Computed values

Task: estimate the harmonic transition-state theory on rev-vdW-DF2 result for N(CH3)2* → CH3NCH2* + H* on O-precovered, Si-terminated Mo3Si(110) (11.8 O/nm²) (simulation cell of 1.35 nm² in the surface plane) (remark: this method missed its lab check on clean surfaces' barriers; the surface itself rearranges; the layer has a lower arrangement that the search missed).
Answer: log10 k_fwd (s⁻¹) at 200 °C 2.7, log10 k_fwd (s⁻¹) at 300 °C 4.4 and log10 k_fwd (s⁻¹) at 400 °C 5.6

Task: estimate the HSE06 on r2SCAN geometries result for Ni substituting for Ga at the As core of a 30° Shockley partial in GaAs (F-43m) (Burgers vector 1/6⟨112⟩, line along ⟨110⟩, glide plane (111), core structure: glide set, with its core atoms paired along the line, one defect per 16.0 Å of line) (remark: not checked against measurements).
Answer: stable q (core site, E_F − E_V = E_g/2) -1 e, ground-state charge of the defect in bulk material away from the dislocation, E_F at the middle of the band gap -1 e, ε(0/-1) − E_VBM in the bulk 0.11 eV and ε(-1/-2) − E_VBM in the bulk 1.26 eV

Q: What does DD-PBE0 on HSE06 geometries give for C on Si's site next to Sc on Si's site in 4H-SiC (P63mc) (4H polytype, charge 0, spin 1/2, on the hexagonal site of Si and the quasi-cubic site of Si, about Cs symmetry, nucleus: C with 3 Si at 1.86 to 1.87 Å, with the most spin)?
A: The isotropic ¹³C hyperfine coupling constant is 80.8 MHz, the axial component b of the carbon-13 hyperfine tensor (A∥ = a + 2b) is 59.1 MHz and the Voronoi spin population of the atom is 0.668 electrons.

Q: What does r2SCAN-D4/SMD//B3LYP-D4 give for the silicon nitride wet-etch step in which aqueous H3O⁺ breaks the Si-N bond of the model cluster Si(OH)3-NHSiH3 by acid hydrolysis (no additional explicit H2O molecules, 1 mol/L etchant, associative route) (remark: this method missed its lab check; with so few waters the barrier may be far off; ωB97M-V's Si-N barriers are far below those from measured etch rates)?
A: The ΔG‡(25 °C, largest rise from reactants or any earlier minimum) is 53.9 kJ/mol and the decadic logarithm of the Eyring–Polanyi rate per bond in s⁻¹ at 25 °C with etchant at 1 mol dm⁻³ is 3.3.

Q: What does r2SCAN with HSE06 band edges give for F(i) in InAl3P4 (P-43m) (alloy with ordered site occupancies, growth conditions best suited to forming the defect, μ_F − μ_F(elemental) = -4.67 eV) (remark: a lower state may be missing; not checked against measurements)?
A: The formation energy in the +1 charge state with the Fermi level at the valence band maximum is 2.14 eV, the formation energy in the -1 charge state with the Fermi level at the valence band maximum is 3.17 eV and the E_form (E_F at midgap) is 1.97 eV.

Task: estimate the optB86b-vdW on r2SCAN geometries result for vacancy-assisted molybdenum migration in TiAl3 (I4/mmm) (from substitutional Mo on the Al sublattice plus an Al vacancy, the most stable pair having Mo on an Ti site) (remark: not checked against measurements; a lower, disordered structure isn't counted; the host rearranges differently round the pair and the lone vacancy).
Answer: vacancy–solute binding energy, positive for attraction 0.78 eV

Task: estimate the PBEsol on r2SCAN geometries result for the recoil ejection of AlBr from the surface of initially clean Al(111) surface with Br at a coverage of 4.8 × 10¹⁴ cm⁻² (kick along the outward normal to the group AlBr as a whole with ligands that it shared with its neighbours, which has 7 Al-Al and 1 Br-Al bonds to the surface and whose Al lies 3.38 Å below the highest atom, 0.83 nm² cell at 0 K) (remark: the same calculation in r2SCAN missed its lab check on differences between elements' cohesive energies).
Answer: E_removal (neutral AlBr to infinite separation, unrelaxed) 2.98 eV

Task: estimate the r2SCAN+rVV10 result for a vacuum-separated HfO2 (100) slab containing 6 cation planes and constructed from the non-centrosymmetric orthorhombic structure (space group Pca2_1) (polar axis [001], H2O-covered surfaces (4 H2O/25 Å² each)) (remark: this method missed its lab check; the bare film is only metastable).
Answer: average adsorption energy E_ads per H2O molecule, referenced to the clean slab (negative if favourable) -1.219 eV

Task: estimate the HISS + one-dimensional multiphonon theory with HSE06 coupling result for Ru(Cd) in CdTe (total magnetic moment 4 μB for q = 0 and 3 μB for q = -1) (remark: depends on where the coupling is taken; such values missed their lab check badly, and real capture can be far faster).
Answer: electron capture cross-section σ_n at 300 K via direct multiphonon emission, defect charge q = 0 before capture 3.7e-22 cm²

Q: What does HSE06 hybrid DFT give for Si on Hf's site in HfSiO4 (I41/amd) (net spin 1 μB at charge +1 and 0 μB at charge 0) (remark: the same atoms are lower as another defect; such values missed their lab check)?
A: The Franck–Condon relaxation energy in charge state +1 after a vertical transition from charge state 0 is 0.83 eV, the Huang–Rhys factor for lattice relaxation after the charge-state change 0 → +1, evaluated in charge state +1 is 21, the effective phonon energy at charge +1, +1/0 configuration coordinate is 30 meV, the Franck–Condon relaxation energy in charge state 0 after a vertical transition from charge state +1 is 1.26 eV, the Huang–Rhys factor for lattice relaxation after the charge-state change +1 → 0, evaluated in charge state 0 is 29 and the effective phonon energy at charge 0, +1/0 configuration coordinate is 37 meV.

Task: estimate the ωB97X-D3(BJ) result for the gas-phase protolysis Sn(CH3)2I2 + HI → Sn(CH3)I3 + CH4.
Answer: molar reaction entropy Δ_rS at T = 298 K and p = 1 bar -19.3 J/(mol K) and zero-point vibrational energy contribution to the heat of reaction 9.7 kJ/mol

Q: What does HSE06 ΔSCF on r2SCAN+rVV10 geometries give for a W atom (in Cl2H2O2W; bonded to 2 O and 2 Cl, and to 2 O of the surface) of the adsorbed product of the step O-WCl3(OH)* + H2O → O-WCl2(OH)2* + HCl (earlier: WCl5 binds at O-H and loses Cl as HCl, then H2O replaces the grafted group's Cl with OH, releasing HCl) on low-cristobalite SiO2 (101) facet terminated by single silanols at 4.9/nm² (coverage = 0.61/nm2) (remark: not checked against measurements; the product may have lower forms; about the mean of a spin-split line; less sure for a transition metal in a compound)?
A: The ΔBE(W 4f7/2) vs. gas-phase WF6 (reference W bonded to 6 F) is -5.04 eV.

Q: What does optB88-vdW//rev-vdW-DF2 give for the reaction Cu(hfac)(vtms)* → Cu(CF3C(O)CC(CF3)O)(vtms)* + H* on Al/Cu-terminated θ-CuAl2(101) (hfac: hexafluoroacetylacetonate, vtms: vinyltrimethylsilane, SiC5H12) (remark: this method puts whole depositions too far uphill; a bond is so stretched that an adsorbate may be little more than its pieces)?
A: The ΔE_rxn (species adsorbed separately) is 0.25 eV.

Task: estimate the PBEsol on r2SCAN geometries result for Fe(i) in NbN (P-6m2) (remark: not checked against measurements).
Answer: heat of solution of Fe from bulk iron 6.24 eV

Q: What does r2SCAN+rVV10 give for the reaction Si-F + H2S → Si-SH + HF of one molecule with one Si-F bond in FSG dielectric (SiOF) with [F] = 7 at.% (Si36F8O68) (at one typical bond of length 1.58 Å, where the Si under attack is bound to F at 1.58 Å and three O at 1.61, 1.61 and 1.61 Å, and the departing F to 1 Si) (remark: barely checked against measurements; the glass is a bond-switching model; probably about 0.2 eV too low, to judge by coupled cluster on molecules)?
A: The transition state energy E_TS (referenced to the free gas and pristine glass) is 1.76 eV and the E_TS − E(lowest state of the molecule beside the bond) is 1.02 eV.

Task: estimate the optB88-vdW//rev-vdW-DF2 result for the reaction CHC* + O* → C2* + OH* on Ir(100) (remark: not checked against measurements).
Answer: ΔE_rxn (species adsorbed separately) 0.69 eV

Q: What does r2SCAN+rVV10 give for the band of the scissor of AsH2 bonded to Si (one mode per cell) at the reacting site after the step AsH3(g) → AsH2* + H* (at the two atoms of one dimer (bare Si and bare Si)) on clean Si0.25Ge0.75(001)-(2×1) surface (lateral cell size 2.5 nm²) (remark: not checked against measurements; the product may have lower forms)?
A: The I_IR per cell (E ⊥ surface) is 0.9 km/mol.

Task: estimate the r2SCAN ΔSCF on r2SCAN+rVV10 geometries result for a surface N atom (bonded to 2 Si, and to Si of the adsorbate; 0.2 Å below the adsorbate-free surface's top heavy atom) beside intact adsorbed SiH2(NHtBu)2 on pristine (0001) facet of β-phase Si3N4 (coverage = 0.67/nm2) (remark: its lab check passed, but had no case like this; the surface is metastable, as it has a lower form; partly dissociated, with a bond stretched by over 18%; at best metastable, as a reacted form is lower).
Answer: N 1s BE (vs. E_vac of the adsorbate-free surface, one-point calibration to experiment) 402.91 eV, binding energy offset of the nitrogen 1s photoemission peak from the substrate's own peak 0.27 eV, N 1s initial-state shift vs. the substrate line 0.18 eV and N 1s core-level shift from the substrate line (final-state part only) 0.09 eV

Q: What does HSE06 on r2SCAN geometries give for a hydroxyl's H at interstitial H (charge -1; with two electrons trapped on metals) in InGaZnO4 (amorphous, low density, 4.75 g/cm³) (remark: such values missed their lab check, which had only other elements; a learned potential made the glass; some sites may ionize in a larger cell; some sites aren't minima in HSE06; some sites include a lasting rearrangement of the glass; most sites are probably less stable than at charge +1)?
A: The unsigned quadrupolar coupling C_Q of the ²H nucleus, average of 34 sites is 0.258 MHz, the magnitude of the ²H NQCC C_Q, lowest of 34 sites is 0.161 MHz, the magnitude of the ²H NQCC C_Q, highest of 34 sites is 0.321 MHz and the 1σ spread in the magnitude of C_Q(²H) across 34 sites is 0.048 MHz.

Q: What does DFT (PBEsol) give for the band of the O-H stretch of hydrogen-bonded OH bonded to two Al (the 2nd highest in wavenumber of 4 such; one mode per cell) at the reacting site after the step O-H* + (O)2HfCl2* → (O)3HfCl* + HCl (earlier: HfCl4 binds at O-H and loses Cl as HCl, then the grafted group loses Cl as HCl to another O-H) on hydroxylated α-Al2O3(0001) surface with 15.3 bridging OH groups per nm² (lateral cell size 1.4 nm²) (remark: such values missed their lab check in r2SCAN+rVV10; the product may have lower forms)?
A: The harmonic frequency is 3582 cm^-1.

Q: What does PBEsol on HSE06 geometries give for the (Zn(Ga)–V(P)) defect complex in GaP (charge +1, spin 1/2, about C3v symmetry, nucleus: Ga with 3 P at 2.32 Å, with the most spin, mean of 3 alike) (remark: this charge is never the stable one; the isotropic part lacks core polarization)?
A: The ⁶⁹Ga isotropic hyperfine coupling is 104 MHz and the axial hyperfine coupling constant b of ⁶⁹Ga (with A∥ = a + 2b) is 35.5 MHz.

Task: estimate the r2SCAN meta-GGA result for N(i) in VSi2 (P6_222) (most favorable position, N surrounded by 2 Si and 3 V atoms, with respect to N in gaseous N2) (remark: not checked against measurements).
Answer: solution energy without ZPE correction 1.75 eV and E_sol (with ZPE) 1.79 eV

Q: What does r2SCAN meta-GGA give for monoclinic P21/c HfO2 co-doped with Mg (3.12%) and W (3.12%) on the cation sublattice (stress-free, Hf30MgWO64 SQS supercell, one configuration) (remark: not checked against measurements)?
A: The energy relative to the polar o-phase (Pca2_1) is -59.4 meV per formula unit.

Task: estimate the r2SCAN meta-GGA result for AlN:Se (P63mc, [Se] = 1.3×10²¹ cm⁻³, 2.78% of N sites) (dopants neutral and periodically arranged, cell fixed at undoped r2SCAN, Wyckoff site symmetry m, no SOC) (remark: not checked against measurements).
Answer: zone-folding-corrected conduction-band group velocity relative to the undoped band's, at the Fermi level that one electron per dopant would give 0.93, spectral weight of the unfolded conduction band at the level corresponding to one electron per dopant 76 %, proportion of conduction-band wavefunction weight on Se sites at E_F assuming one electron per dopant 1.6 % and CB weight on replaced host atom (undoped, at E_F for n = N_dopant) 1.0 %